Laves phase CsBi2 in Fd-3m by r²SCAN, corrected for spin-orbit coupling → energy of formation -0.4 eV/atom
Ba₆AuP₂I₃ in C2/m, No. 12 by r²SCAN+rVV10 → energy of formation -1.5 eV/atom
Pt₂B in P6₃/mmc, No. 194 by PBE0 → energy of formation -0.3 eV/atom
RbMnS₂ in C2/c, No. 15 by r²SCAN+rVV10 → energy of formation -1.1 eV/atom
La3PdGe3 in Imm2 by r²SCAN → energy of formation -0.9 eV/atom
Mn₂FeO₄ in C2/c, No. 15 by r²SCAN+U → energy of formation -1.9 eV/atom
Ca₅Si₂Sb in I4/mcm, No. 140 by r²SCAN → energy of formation -0.8 eV/atom
Co₃TeO₈ in C2/m, No. 12 by r²SCAN+U+rVV10 → energy of formation -1.0 eV/atom